Calculated properties

compound	method	perpendicular height of iridium measured from the outermost atoms of the clean surface [angstrom]	off-site relaxation distance of iridium [angstrom]	nearest Ir–Si separation [angstrom]	nearest Ir–Mo separation [angstrom]	Bader charge on Ir [e]	Δr_max (host atoms) [angstrom]
one Ir_Si substitutional defect at 0.6 Å depth under the h-MoSi₂(101̄1) surface with Si termination	rev-vdW-DF2	-0.42	0.19	2.41	2.71	-0.90	0.18